First-principles data

| crystal | space group | theory | atomic volume [Å³ per atom] |
|---|---|---|---|
| RuCo2Ni2Si10 | R3m | SevenNet-l3i5 (machine-learned potential) | 13.4 |